Computed values

At the r2SCAN level, Ag2RhCa6 (P-62m, #189) shows an electrons per atom (filled shells, Rh 4d) of 9.1, a band centre from the Fermi level (filled shells, Rh 4d) of -1.89 eV, an electrons per atom (filled shells, Ag 4d) of 9.9 and a band centre from the Fermi level (filled shells, Ag 4d) of -5.00 eV.
At the r2SCAN level, MgRhP (P-62m) shows an absorption of a small sphere in water (400 to 700 nm) of 20 μm²/μm³ and an absorption of a small sphere in water (700 to 1350 nm) of 3.8 μm²/μm³.
According to r²SCAN+rVV10, C12H17NO2S4 (P-1, #2) has an energy above hull of 190 meV/atom, a cohesive energy of 4.44 eV/atom and a density of 1.58 g/cm³.
According to r²SCAN+rVV10, Ba2Sb2Te (I4/mmm) has a formation energy of -1.32 eV per atom.